Computed values

| Compound | System | Theory | Minimum Mo(ads)-Mo(surf) bond distance [Å] | Nearest surface Mo distance from adsorbate C [Å] | Nearest surface Mo distance from adsorbate O [Å] | Nearest surface Mo distance from adsorbate H [Å] | Longest intra-adsorbate Mo-C bond length [Å] | Internal C-C bond length of the adsorbate [Å] |
|---|---|---|---|---|---|---|---|---|
| MoHCp(CO)3 adsorbed on Mo(110) precovered with 9.1 CO per nm² | supercell area of 1.75 nm² | rev-vdW-DF2 | 2.88 | 2.12 | 2.13 | 1.87 | 2.34 | 1.43 |